Crystal, Case, Method, Remark, Result
amorphous organosilicate dielectric (SiCOH) averaging 0.67 methyl groups per silicon atom (simulated as Si27C18O45H54), "reaction Si-CH3 + CH3OH → Si-OCH3 + CH4 of one molecule with one Si-CH3 bond, single typical site: bond length 1.83 Å, Si under attack with 3 O and 1 C neighbors, departing C with 3 H and 1 Si neighbors and angles to the bond of 108°, 111° and 113°", PBE0-D3(BJ) on r2SCAN+rVV10 geometries, not checked against measurements; the glass is a bond-switching model, energy of the molecule beside the bond before it reacts (relative to the free gas and the empty glass) 0.02 eV
clean Mo(110) surface, "bis(ethylbenzene)molybdenum adsorbed on a full inhibitor layer of ethanol (bound by EtOH → C2H5O* + ½ H2; 5.9 per nm²), less one molecule per cell,, supercell area of 1.54 nm²", rev-vdW-DF2//r2SCAN+rVV10, not checked against measurements; the reference layer relaxed to a lower form, molecular adsorption energy (negative if bound) -0.63 eV